rev-vdW-DF2 gives a freestanding sheet of NiO₈Cl₂ in R3̄, no. 148 (1 ML) a maximum local spin moment of 1.583 μB.
HSEsol gives EuO in Fm-3m a maximum local spin moment of 6.710 μB. Measurements on it find an ordered moment of 6.9 μB (rock salt, for Eu).